monoclinic CdZn₂SeTe₂ (P2) | DFT (r2SCAN) | cell parameter a: 4.157 angstrom | lattice constant b: 9.755 angstrom | lattice constant c: 4.313 angstrom | volumetric mass density: 6.193 g/cm^3 | average distance from each atom to its closest neighbor: 2.629 angstrom | average distance from Cd to its 4 nearest neighbors: 2.779 angstrom